1. Pt(111) on N-ended TaN(10−12) (tungsten carbide structure): r²SCAN+rVV10 equilibrium interface separation deq 1.88 Å
2. cubic ZnS (110)/tetragonal ZnSiAs2 (110) heterostructure: r²SCAN+rVV10 (remark: not checked against measurements) valence-band offset (ZnS minus ZnSiAs2) -1.33 eV, conduction-band offset (ZnS minus ZnSiAs2) 0.05 eV
3. junction between Hg0.5Cd0.5Te and CdSe0.125Te0.875 grown on Hg0.5Cd0.5Te(001): HSE06+SOC conduction-band offset (CdSe0.125Te0.875 minus Hg0.5Cd0.5Te) 0.443 eV, valence-band offset (Hg0.5Cd0.5Te minus CdSe0.125Te0.875) 0.269 eV, theoretical Eg(Hg0.5Cd0.5Te) 0.426 eV, theoretical Eg(CdSe0.125Te0.875) 1.138 eV
4. hexagonal C (0001) grown on cubic RuSi (110): r²SCAN+rVV10 shortest interatomic distance across the interface 3.13 Å, interface dipole potential -0.99 eV
5. interface between Os (0001) and ThH2-structured Pt2Si (101): r²SCAN+rVV10 interface separation energy 3.50 J/m2, metal–substrate work of adhesion Wa (not exceeding 2σ_metal) 3.50 J/m2, wetting angle θ 92 °, equilibrium interface separation deq 2.13 Å
6. 4H-SiC/a-Al0.9Zn0.1O1.45 interface: r²SCAN with hybrid band edges (remark: a learned potential made the glass; this method failed a lab check: barrier for electrons) conduction-band offset (Al0.9Zn0.1O1.45 minus 4H-SiC) 0.44 eV
7. hexagonal Mo2GaC (0001) grown on rocksaline MgMoN2 (10-10): r²SCAN+rVV10 shortest interatomic distance across the interface 2.31 Å, interface dipole potential 1.23 eV
8. ML WS2/a-Si0.7Zn0.3O1.7 interface: dielectric-dependent PBE0 (remark: a learned potential made the glass; this method failed its lab check) theoretical Eg,ins 7.600 eV
9. F-43m ZnS(110) on Cc Cu2SnS3(010): r²SCAN+rVV10 with HSE06 band edges valence-band offset (ZnS minus Cu2SnS3) -1.51 eV, conduction-band offset (ZnS minus Cu2SnS3) 1.29 eV
10. junction between AlAs0.9375P0.0625 and In0.3125Al0.6875As0.625P0.375 grown on GaAs(001): HSE06+SOC conduction-band offset (In0.3125Al0.6875As0.625P0.375 minus AlAs0.9375P0.0625) 0.069 eV, valence-band offset (AlAs0.9375P0.0625 minus In0.3125Al0.6875As0.625P0.375) -0.131 eV, theoretical Eg(AlAs0.9375P0.0625) 1.987 eV, theoretical Eg(In0.3125Al0.6875As0.625P0.375) 1.925 eV
11. interface between Nb (110) and WSi-terminated W5Si3-structured W5Si3 (110): r²SCAN+rVV10 equilibrium interface separation deq 1.97 Å
12. hexagonal Pr (0001) grown on tetragonal BaCu2O2 (100): r²SCAN+rVV10 shortest interatomic distance across the interface 2.35 Å, interface dipole potential 1.36 eV